DFT results

Fe-Pt-Pd-Ni compound Fe₂PtPdNi₂ (space group P4/mmm, No. 123) by v2-sregTM -> density of electronic states g(E) within roughly 0.2 eV on either side of the Fermi level 0.991 states/eV per atom, spin polarisation of the electronic states near the Fermi level -63.65 %, maximum spin magnetic moment on a single atom 2.907 μ_B
In₂Sr₃O₅Se (space group P4/mmm, No. 123) by PBEsol (remark: without LO-TO splitting) -> highest optical phonon frequency at Γ 685 cm^-1
Rb₂Cd₂AsBi (space group P4mm, No. 99) by MVS (remark: doubtful) -> hole effective mass (harmonic mean over directions) 0.424 m_e
Fe-Ni-Pd compound Fe₂Ni₃Pd₄ (space group C2/m, No. 12) by HSE06 -> density of electronic states g(E) within roughly 0.2 eV on either side of the Fermi level 0.327 states/eV per atom, spin polarisation of the electronic states near the Fermi level -42.56 %, maximum spin magnetic moment on a single atom 3.615 μ_B
Ti4NiGaN2 (space group P-6m2) by PET-OMat-S (machine-learned potential) -> C44 76.42 GPa, Poisson's ratio (Hill) 0.279, polycrystalline P-wave velocity 6.872 km s⁻¹, transverse wave speed c_T in a polycrystalline solid 3.802 km s⁻¹, elastic-constant Debye temperature T_D 542.9 K
K2SI3Br3 (space group Fmm2) by PBE0 -> calculated direct band gap 2.269 eV, median optical transition energy 4.050 eV
KPH (space group P1, No. 1) by r2SCAN -> ΔE_f -0.4 eV atom⁻¹
NaUO₃ (sodium uranium oxide) (space group Pm3̄m, No. 221) by PBEsol+U -> electron effective mass 1.59 m_e
Sc-Zr-Ru compound Sc₃ZrRu₄ (space group C2/m, No. 12) by HSEsol -> density of electronic states g(E) within roughly 0.4 eV on either side of the Fermi level 0.466 states/eV per atom
C₅H₄F₂OS₂ (space group C2/c, No. 15) by r²SCAN+D3(BJ) (remark: doubtful) -> electron effective mass 2.19 m_e
KAuH₃ (potassium gold hydride) (space group I4/mmm, No. 139) by GW (G0W0@r²SCAN) -> calculated E_gap 3.0 eV
ScPt₅As (scandium platinum arsenide) (space group P4/mmm, No. 123), lattice parameters set to YPt₅As values by r2SCAN -> C33 224.5 GPa, C44 56.35 GPa, Poisson's ratio (Hill) 0.332, polycrystalline P-wave velocity 3.963 km s⁻¹, transverse wave speed c_T in a polycrystalline solid 1.987 km s⁻¹, elastic-constant Debye temperature T_D 257.8 K